First-principles data

| Formula | Space group | System | Theory | Work function Φ [eV] |
|---|---|---|---|---|
| CdPdAs | I4/mmm | (112)-oriented surface | DFT-r2SCAN | 4.63 |